Formula & Symmetry & System & Functional & Remark & E$_f$ [eV] \\
\hline
triclinic Tl$_2$SiSe$_3$ & #2 & v$_\text{Se}^{0}$ center (site 1 of 3), supercell size: 36 atoms, reference: pure elements & GGA-PBEsol & - & 1.81 \\
tetragonal Ba$_3$Er$_2$O$_5$Cl$_2$ & #139 & v$_\text{O}^{0}$ center (6-fold site), supercell size: 24 atoms, reference: pure elements & GGA-PBEsol & - & 6.00 \\
Hf$_2$AlN MAX phase & #194 & H$_\text{i}^{0}$ center, supercell size: 32 atoms, reference: pure elements & r2SCAN+SOC & doubtful: it includes the strain energy of another functional's geometry & -0.06 \\
TiMo2Si2C5 & P3m1 & neutral C vacancy (site 2 of 5), 40-atom cell, from the pure elements & DFT-LDA & doubtful: it includes the strain energy of another functional's geometry & 0.78 \\
triclinic MgGa$_2$Se$_2$Te$_2$ & #1 & v$_\text{Te}^{0}$ center (site 2 of 2), supercell size: 35 atoms, reference: pure elements & r2SCAN+D4 & doubtful: it includes the strain energy of another functional's geometry & 2.52 \\
YInSe3 & R3c & neutral Se vacancy, 30-atom cell, from the pure elements & optB86b-vdW & doubtful: it includes the strain energy of another functional's geometry & 1.98 \\
monoclinic Ga$_6$PAs$_4$Sb & #8 & As$_\text{Ga}^{0}$ center (site 6 of 6), supercell size: 36 atoms, reference: pure elements & HSE & doubtful: it includes the strain energy of another functional's geometry & 2.36 \\
Mg3Rh3Bi & R-3m & neutral Bi-on-Mg antisite, 28-atom cell, from the pure elements & HSE & doubtful: it includes the strain energy of another functional's geometry & 1.85 \\